- TaW [Cmmm, no. 65], (110) surface: r2SCAN+rVV10 surface energy σ 3.72 J/m2
- TiCuSiAs [P4/nmm, no. 129], (001) surface: r2SCAN meta-GGA surface energy σ 1.33 J/m2
- CaZrSi2O7 [C2, no. 5], (110) surface: r2SCAN+rVV10 surface energy σ 1.66 J/m2
- bismuth dioxide (BiO2) [C2/c, no. 15], (110) surface: r2SCAN+rVV10 (remark: may be polar) surface energy σ 1.28 J/m2
- Ca4Ni3In16 [P4/mmm, no. 123], (203) surface, spin-restricted: r2SCAN meta-GGA surface energy σ 0.75 J/m2
- Sc3Se [Cmcm, no. 63], (130) surface: r2SCAN meta-GGA surface energy σ 1.08 J/m2
- Cs2ZnZrSe4 [Fddd, no. 70], (001) surface: r2SCAN+rVV10 surface energy σ 0.16 J/m2
- half-Heusler MgNiSb, (111) surface, spin-restricted: r2SCAN meta-GGA surface energy σ 1.09 J/m2
- ZrNb3In2C2 [P3m1, no. 156], (10-11) surface: r2SCAN meta-GGA surface energy σ 1.93 J/m2
- Heusler Ni2TiIn, (111) surface, spin-restricted: r2SCAN meta-GGA surface energy σ 1.97 J/m2
- Ag3GeTe4 [I-42m, no. 121], (112) surface: r2SCAN+rVV10 surface energy σ 0.46 J/m2
- Nb8Tc [I4/mmm, no. 139], (110) surface: r2SCAN meta-GGA surface energy σ 2.33 J/m2